Computed values

monoclinic HfO2 (space group P21/c), La on Hf's site next to Nb on Hf's site, charge +2, spin 1, about C1 symmetry, nucleus: O with 1 O at 2.09 Å and 4 Hf at 2.20 to 2.51 Å, 8.06 Å from the atom with the most spin by DD-PBE0 on HSE06 geometries -> isotropic ¹⁷O hyperfine coupling a -35.6 MHz, axial ¹⁷O hyperfine coupling b (A∥ = a + 2b) -38.9 MHz, quadrupole coupling eQVzz/h of ¹⁷O -7.41 MHz, net spin on the atom (in its Voronoi cell) 0.478 electrons
amorphous SiO2 surface with OH at an areal density of 4.1 nm⁻², surface O atom (bonded to H and Si, and to Hf of the adsorbate; donating an H bond to O; 0.4 Å below the adsorbate-free surface's top heavy atom) beside intact adsorbed Hf(OiPr)4, surface concentration Γ = 0.34 nm⁻² by HSE06 ΔSCF on r²SCAN+rVV10 geometries (remark: its lab check passed, but had no case like this; one small patch, and a learned potential made the glass; the surface is metastable, as it has a lower form; at best metastable, as a reacted form is lower) -> core-level O 1s binding energy (from the vacuum level of the adsorbate-free surface, calibrated to one measured line) 538.40 eV, core-level O 1s binding-energy shift (relative to the substrate's own line) 0.23 eV
amorphous In-Ga-Zn-O (In:Ga:Zn = 2:1:1), O atom (bonded to 2 In and 1 Ga at 1.88 to 2.25 Å), non-defective cell, melt-quench realization 8 by HSE06 on r²SCAN geometries (remark: such values missed their lab check; a learned potential made the glass) -> quadrupole coupling C_Q of ¹⁷O 3.53 MHz
bare Cu(111) surface, F atom (bonded to Nb; F-Nb 1.89 Å; one of 4 alike) of intact adsorbed NbF5, surface concentration Γ = 1.14 nm⁻² by RPBE ΔSCF on r²SCAN+rVV10 geometries (remark: not checked against measurements) -> core-level F 1s binding-energy shift (relative to F bonded to Nb in gaseous NbF5, a mean over 5 such atoms, after adding the adsorbate-free surface's work function) -3.56 eV
trigonal yttrium oxide fluoride, nickel interstitial by HSE06 (remark: a lower state may be missing; this method missed its lab check on levels) -> zero phonon line (electron capture at charge +2) 3.94 eV, relaxation energy (electron capture at charge +2) 1.69 eV, emission peak if radiative (electron capture at charge +2) 2.26 eV, emission width at 300 K (electron capture at charge +2) 0.79 eV
monoclinic gallia, defect pair of a gallium monovacancy and zirconium replacing gallium, first Ga site 4-coordinate by O, mean 1.84 Å, second Ga site 4-coordinate by O, mean 1.84 Å, spin-only moments 2 μB (charge 0) and 1 μB (charge -1) by r2SCAN (remark: it has rearranged away from the named sites; one charge is never the lowest (negative U); such barriers missed their lab check, and real ones can be far lower) -> classical capture barrier from the configuration-coordinate curves (electron capture at charge 0) 0.87 eV
0.25 ML O(fcc)/Ir(111)-(2×2), Cl atom (bonded to Mo, and to Ir of the surface; Cl-Mo 2.64 Å, Cl-surface Ir 2.43 Å) of intact adsorbed MoOCl4, surface concentration Γ = 0.98 nm⁻² by RPBE ΔSCF on r²SCAN+rVV10 geometries (remark: not checked against measurements; at best metastable, as a reacted form is lower) -> core-level Cl 2p3/2 binding-energy shift (relative to Cl bonded to Mo in gaseous MoOCl4, after adding the adsorbate-free surface's work function) -2.31 eV
α-aluminium oxide, nickel replacing aluminum, charge -1, spin 1, about C3 symmetry, nucleus: Al with 6 O at 1.86 to 1.98 Å, 3.49 Å from the atom with the most spin, mean of 3 alike by HSE06 (remark: the isotropic part lacks core polarization) -> isotropic ²⁷Al hyperfine coupling a 0.23 MHz, axial ²⁷Al hyperfine coupling b (A∥ = a + 2b) 0.47 MHz
Al2Sc (space group Fd-3m), free-standing 2.4 nm thick (111) film, 21 atomic layers, both faces Al-terminated and cut 1.64 Å above the next Sc layer by r2SCAN (remark: not checked against measurements) -> excess energy over the bulk crystal (0 K, surplus atoms referred to Al metal) 0.092 eV/atom, excess energy per nominal surface area (0 K, surplus atoms referred to Al metal) 0.98 J/m²
clean Ge(111)-(2×2) adatom reconstruction, neutral Pb atom on Ge's site, 1.66 nm² slab cell by r²SCAN+rVV10 (remark: this method missed its lab check) -> segregation energy from the sixth atomic layer to an adatom's place (negative if favourable) -1.36 eV, segregation energy from the sixth atomic layer to the top atomic layer (a site that bears an adatom) (negative if favourable) -0.66 eV, segregation energy from the sixth atomic layer to the top atomic layer (a threefold site) (negative if favourable) -0.88 eV, segregation energy from the sixth atomic layer to the second atomic layer (negative if favourable) -0.47 eV, segregation energy from the sixth atomic layer to the third atomic layer (negative if favourable) -0.23 eV
3C-carborundum, defect pair of a silicon monovacancy and boron replacing silicon, charge-state-specific ground-state geometry by r2SCAN (remark: the spin is unsure; the pair may not be bound; not checked against measurements) -> transition level above valence band (-1/-2) 1.47 eV, pressure coefficient of the transition level's height above the valence band (-1/-2) -1 meV/GPa, pressure coefficient of the transition level's depth below the conduction band (-1/-2) -2 meV/GPa